First-principles data

According to LAK + Boltzmann transport with a constant mean free path, Heusler Ni2TiGa (r2SCAN lattice parameters and atomic positions) (remark: not checked against measurements; the lattice has imaginary phonons at 295 K in one or more functionals) has a transverse ordinary magnetoresistance Δρ/ρ_0 (three-axis mean, B × mean free path = 100 T·nm) of 1.3 %, a transverse ordinary magnetoresistance Δρ/ρ_0 (three-axis mean, B × mean free path = 1000 T·nm) of 34 %, an orbital contribution to the longitudinal magnetoresistance at Bλ = 100 T nm, averaged over x, y and z of 0.81 % and an orbital contribution to the longitudinal magnetoresistance at Bλ = 1000 T nm, averaged over x, y and z of 12 %.
According to r2SCAN + Boltzmann transport with a constant mean free path, 3R-Ta2CS2 (R-3m, No. 166) (r2SCAN lattice parameters and atomic positions) (remark: not checked against measurements; without dispersion, so weakly bound layers or chains may lie too far apart) has a transverse ordinary magnetoresistance Δρ/ρ_0 (three-axis mean, B × mean free path = 100 T·nm) of 1.6 %, a transverse ordinary magnetoresistance Δρ/ρ_0 (three-axis mean, B × mean free path = 1000 T·nm) of 56 %, an orbital contribution to the longitudinal magnetoresistance at Bλ = 100 T nm, averaged over x, y and z of 0.87 % and an orbital contribution to the longitudinal magnetoresistance at Bλ = 1000 T nm, averaged over x, y and z of 24 %.
According to r2SCAN + Boltzmann transport with a constant mean free path, Mo3S4 (R-3) (r2SCAN structure) (remark: not checked against measurements) has a transverse ordinary magnetoresistance Δρ/ρ_0 (three-axis mean, B × mean free path = 100 T·nm) of 2.0 %, a transverse ordinary magnetoresistance Δρ/ρ_0 (three-axis mean, B × mean free path = 1000 T·nm) of 55 %, an orbital contribution to the longitudinal magnetoresistance at Bλ = 100 T nm, averaged over x, y and z of 1.0 % and an orbital contribution to the longitudinal magnetoresistance at Bλ = 1000 T nm, averaged over x, y and z of 24 %.
At the HSE06 + Boltzmann transport with a constant mean free path level, cubic TaC (r2SCAN lattice parameters and atomic positions) (remark: not checked against measurements) shows a transverse ordinary magnetoresistance Δρ/ρ_0 (three-axis mean, B × mean free path = 100 T·nm) of 0.23 %, a transverse ordinary magnetoresistance Δρ/ρ_0 (three-axis mean, B × mean free path = 1000 T·nm) of 10 %, an orbital contribution to the longitudinal magnetoresistance at Bλ = 100 T nm, averaged over x, y and z of 0.098 % and an orbital contribution to the longitudinal magnetoresistance at Bλ = 1000 T nm, averaged over x, y and z of 2.9 %.
At the PBEsol + Boltzmann transport with a constant mean free path level, HfMo2 (Fd-3m) (r2SCAN structure) (remark: not checked against measurements) shows a transverse ordinary magnetoresistance Δρ/ρ_0 (three-axis mean, B × mean free path = 100 T·nm) of 0.52 %, a transverse ordinary magnetoresistance Δρ/ρ_0 (three-axis mean, B × mean free path = 1000 T·nm) of 23 %, an orbital contribution to the longitudinal magnetoresistance at Bλ = 100 T nm, averaged over x, y and z of 0.12 % and an orbital contribution to the longitudinal magnetoresistance at Bλ = 1000 T nm, averaged over x, y and z of 4.0 %.
According to LAK + Boltzmann transport with a constant mean free path, LaPdCd (P-62m) (r2SCAN structure) (remark: not checked against measurements) has a transverse ordinary magnetoresistance Δρ/ρ_0 (three-axis mean, B × mean free path = 100 T·nm) of 3.1 %, a transverse ordinary magnetoresistance Δρ/ρ_0 (three-axis mean, B × mean free path = 1000 T·nm) of 69 %, an orbital contribution to the longitudinal magnetoresistance at Bλ = 100 T nm, averaged over x, y and z of 1.5 % and an orbital contribution to the longitudinal magnetoresistance at Bλ = 1000 T nm, averaged over x, y and z of 28 %.
According to r2SCAN with spin–orbit coupling + Boltzmann transport with a constant mean free path, tetragonal LiRh2Si2 (P4/mbm, No. 127) (r2SCAN lattice parameters and atomic positions) (remark: not checked against measurements) has a transverse ordinary magnetoresistance Δρ/ρ_0 (three-axis mean, B × mean free path = 100 T·nm) of 2.2 %, a transverse ordinary magnetoresistance Δρ/ρ_0 (three-axis mean, B × mean free path = 1000 T·nm) of 48 %, an orbital contribution to the longitudinal magnetoresistance at Bλ = 100 T nm, averaged over x, y and z of 0.85 % and an orbital contribution to the longitudinal magnetoresistance at Bλ = 1000 T nm, averaged over x, y and z of 17 %.
At the r2SCAN + Boltzmann transport with a constant mean free path level, Lu2Mo2C3 (C2/m) (r2SCAN structure, axes b < c < a) (remark: not checked against measurements) shows a transverse ordinary magnetoresistance Δρ/ρ_0 (three-axis mean, B × mean free path = 100 T·nm) of 2.0 %, a transverse ordinary magnetoresistance Δρ/ρ_0 (three-axis mean, B × mean free path = 1000 T·nm) of 65 %, an orbital contribution to the longitudinal magnetoresistance at Bλ = 100 T nm, averaged over x, y and z of 0.93 % and an orbital contribution to the longitudinal magnetoresistance at Bλ = 1000 T nm, averaged over x, y and z of 27 %.
According to LAK + Boltzmann transport with a constant mean free path, cubic Pt3In7 (Im-3m, No. 229) (r2SCAN lattice parameters and atomic positions) (remark: not checked against measurements) has a transverse ordinary magnetoresistance Δρ/ρ_0 (three-axis mean, B × mean free path = 100 T·nm) of 4.2 %, a transverse ordinary magnetoresistance Δρ/ρ_0 (three-axis mean, B × mean free path = 1000 T·nm) of 68 %, an orbital contribution to the longitudinal magnetoresistance at Bλ = 100 T nm, averaged over x, y and z of 2.6 % and an orbital contribution to the longitudinal magnetoresistance at Bλ = 1000 T nm, averaged over x, y and z of 38 %.
According to HSE06 + Boltzmann transport with a constant mean free path, Zr2Al (I4/mcm) (r2SCAN structure) (remark: not checked against measurements) has a transverse ordinary magnetoresistance Δρ/ρ_0 (three-axis mean, B × mean free path = 100 T·nm) of 2.9 %, a transverse ordinary magnetoresistance Δρ/ρ_0 (three-axis mean, B × mean free path = 1000 T·nm) of 53 %, an orbital contribution to the longitudinal magnetoresistance at Bλ = 100 T nm, averaged over x, y and z of 1.5 % and an orbital contribution to the longitudinal magnetoresistance at Bλ = 1000 T nm, averaged over x, y and z of 20 %.
According to LAK + Boltzmann transport with a constant mean free path, cubic Li2Ca (Fd-3m, No. 227) (r2SCAN lattice parameters and atomic positions) (remark: not checked against measurements) has a transverse ordinary magnetoresistance Δρ/ρ_0 (three-axis mean, B × mean free path = 100 T·nm) of 4.0 %, a transverse ordinary magnetoresistance Δρ/ρ_0 (three-axis mean, B × mean free path = 1000 T·nm) of 71 %, an orbital contribution to the longitudinal magnetoresistance at Bλ = 100 T nm, averaged over x, y and z of 2.4 % and an orbital contribution to the longitudinal magnetoresistance at Bλ = 1000 T nm, averaged over x, y and z of 36 %.
According to LAK + Boltzmann transport with a constant mean free path, tetragonal NaZnSb (P4/nmm, No. 129) (r2SCAN lattice parameters and atomic positions) (remark: not checked against measurements; its Fermi surface is small, so slight doping could change this greatly; it has a gap, or nearly one, in some functional, so may be no metal) has a transverse ordinary magnetoresistance Δρ/ρ_0 (three-axis mean, B × mean free path = 100 T·nm) of 7.6 %, a transverse ordinary magnetoresistance Δρ/ρ_0 (three-axis mean, B × mean free path = 1000 T·nm) of 170 %, an orbital contribution to the longitudinal magnetoresistance at Bλ = 100 T nm, averaged over x, y and z of 2.4 % and an orbital contribution to the longitudinal magnetoresistance at Bλ = 1000 T nm, averaged over x, y and z of 13 %.
According to r2SCAN with spin–orbit coupling + Boltzmann transport with a constant mean free path, tetragonal W2N (I4_1/amd, No. 141) (r2SCAN lattice parameters and atomic positions) (remark: not checked against measurements; the lattice has imaginary phonons at 295 K in one or more functionals) has a transverse ordinary magnetoresistance Δρ/ρ_0 (three-axis mean, B × mean free path = 100 T·nm) of 0.98 %, a transverse ordinary magnetoresistance Δρ/ρ_0 (three-axis mean, B × mean free path = 1000 T·nm) of 38 %, an orbital contribution to the longitudinal magnetoresistance at Bλ = 100 T nm, averaged over x, y and z of 0.48 % and an orbital contribution to the longitudinal magnetoresistance at Bλ = 1000 T nm, averaged over x, y and z of 16 %.
At the LAK + Boltzmann transport with a constant mean free path level, tetragonal YTe2 (P4/nmm, No. 129) (r2SCAN lattice parameters and atomic positions) (remark: not checked against measurements; without dispersion, so weakly bound layers or chains may lie too far apart) shows a transverse ordinary magnetoresistance Δρ/ρ_0 (three-axis mean, B × mean free path = 100 T·nm) of 1.4 %, a transverse ordinary magnetoresistance Δρ/ρ_0 (three-axis mean, B × mean free path = 1000 T·nm) of 62 %, an orbital contribution to the longitudinal magnetoresistance at Bλ = 100 T nm, averaged over x, y and z of 0.17 % and an orbital contribution to the longitudinal magnetoresistance at Bλ = 1000 T nm, averaged over x, y and z of 3.1 %.
According to PBEsol + Boltzmann transport with a constant mean free path, orthorhombic NiP (Pbca, No. 61) (r2SCAN-optimized geometry with lattice parameters a < c < b) (remark: not checked against measurements) has a transverse ordinary magnetoresistance Δρ/ρ_0 (three-axis mean, B × mean free path = 100 T·nm) of 1.8 %, a transverse ordinary magnetoresistance Δρ/ρ_0 (three-axis mean, B × mean free path = 1000 T·nm) of 68 %, an orbital contribution to the longitudinal magnetoresistance at Bλ = 100 T nm, averaged over x, y and z of 0.57 % and an orbital contribution to the longitudinal magnetoresistance at Bλ = 1000 T nm, averaged over x, y and z of 12 %.
At the r2SCAN with spin–orbit coupling + Boltzmann transport with a constant mean free path level, monoclinic IrTe2 (C2, No. 5) (DFT-r2SCAN optimised structure, b_0 < a_0 < c_0) (remark: not checked against measurements; without dispersion, so weakly bound layers or chains may lie too far apart) shows a transverse ordinary magnetoresistance Δρ/ρ_0 (three-axis mean, B × mean free path = 100 T·nm) of 4.1 %, a transverse ordinary magnetoresistance Δρ/ρ_0 (three-axis mean, B × mean free path = 1000 T·nm) of 150 %, an orbital contribution to the longitudinal magnetoresistance at Bλ = 100 T nm, averaged over x, y and z of 2.4 % and an orbital contribution to the longitudinal magnetoresistance at Bλ = 1000 T nm, averaged over x, y and z of 44 %.